Within vdW-DF-C09, the (001) surface of Co2PtNi8 (space group C2/m) (16.1 Å film) (remark: doubtful: it includes the strain energy of another functional's geometry) is found to have a specific surface energy of 3.5 J/m².
A (100) slab of tetragonal PtCu2Al (space group I-4m2) (d_slab = 7.5 Å) was studied in r2SCAN+SOC (remark: doubtful: it includes the strain energy of another functional's geometry), where its specific surface energy equals 1.8 J/m².
A (100) slab of tetragonal TiFePt2 (space group I4/mmm) (d_slab = 3.8 Å) was studied in EAM (force field), where its specific surface energy equals 2.4 J/m².
Within LDA, a (100) slab of tetragonal Pd5Ag4 (space group I4/mmm) (d_slab = 16.8 Å) (remark: doubtful: it includes the strain energy of another functional's geometry) is found to have a specific surface energy of 2.0 J/m².